Q: What does HSE06-D3(BJ)//r2SCAN+rVV10 with a CCSD(T) cluster correction give for the etch step (*O)3Si(OH) + H2O(g) → (*O)2Si(OH)2 + *OH (H2O breaking the Si-O back bond, with a neighbouring group of the surface as the proton's relay) on α-cristobalite SiO2(101) with 4.9 single silanols per nm² (1.63 nm² cell) (remark: not checked against measurements)?
A: The adsorption energy before reaction (negative if bound) is -0.68 eV and the reaction energy (from the separated reactants to the product) is 0.64 eV.

Task: estimate the RPBE//r2SCAN+rVV10 result for the etch step (*Si)2(*SiI)SiI + I(g) → (*Si)2SiI2 + *SiI• (I• breaking the Si-Si dimer bond) on Si(100) 2×1 with both atoms of every dimer bearing one I (in-plane supercell area: 1.18 nm2) (remark: not checked against measurements; includes the strain of a crowded layer; without the halogen atom's spin-orbit coupling).
Answer: adsorption energy before reaction (negative if bound) -0.24 eV

Task: estimate the r2SCAN+rVV10 result for the reaction SiCl4(g) + H* → SiCl3* + HCl(g) (exchange with a surface group; the two bonds swap partners) at a surface Ge atom next to Si on Si(001)-(2×1):H (2.36 nm² simulation cell) (remark: not checked against measurements).
Answer: adsorption energy before reaction (negative if bound) -0.29 eV and reaction energy (from the separated reactants to the separated products) 0.32 eV